An O atom (bonded to 2 Ga and 1 Zn; to 1 In, 2 Ga and 1 Zn without the defect; 1.67 Å from the defect) at an O vacancy holding two H (charge +2; as one H on metal and a hydroxyl; the missing O was bonded to 2 In, 1 Ga and 1 Zn; nearest metals Zn at 1.8 Å, Ga at 1.9 Å, In at 2.8 Å, In at 2.8 Å and In at 3.2 Å) in amorphous indium gallium zinc oxide with an atomic ratio of In:Ga:Zn = 3:2:1 was studied in r2SCAN (remark: not checked against measurements; a learned potential made the glass; without the cell's charged background, about 0.2 eV higher per unit of positive charge; with the core hole its sign may differ), where its ΔE_B(O 1s, initial state) with respect to the pristine-film O average equals 0.32 eV and its defect-induced initial-state shift in the O 1s binding energy of the same atom equals 0.23 eV.